DFT results

## RuAl (ruthenium aluminide) [Pm-3m], randomly placed Cu atoms on Ru sites, 6.1 defects per 100 lattice sites, i.e. 12% of the Ru sublattice
PBEsol results
shortest distance from Cu to the nearest Cu: 2.98 Å
shortest distance from Cu to the nearest Ru: 2.83 Å
shortest distance from Cu to the nearest Al: 2.56 Å
shortest distance from Ru to the nearest Ru: 2.92 Å
shortest distance from Ru to the nearest Al: 2.48 Å
shortest distance from Al to the nearest Al: 2.82 Å

## CuAl2 (copper dialuminide) [I4/mcm], randomly placed Cu atoms on Al sites, 6.2 defects per 100 lattice sites, i.e. 9% of the Al sublattice
PBEsol results
shortest distance from Cu to the nearest Cu: 2.32 Å
shortest distance from Cu to the nearest Al: 2.44 Å
shortest distance from Al to the nearest Al: 2.66 Å

## IrAl [Pm-3m], randomly placed Cu atoms on Al sites, 2.8 defects per 100 lattice sites, i.e. 6% of the Al sublattice
PBEsol results
shortest distance from Cu to the nearest Cu: 2.93 Å
shortest distance from Cu to the nearest Al: 2.93 Å
shortest distance from Cu to the nearest Ir: 2.57 Å
shortest distance from Al to the nearest Al: 2.96 Å
shortest distance from Al to the nearest Ir: 2.52 Å
shortest distance from Ir to the nearest Ir: 2.96 Å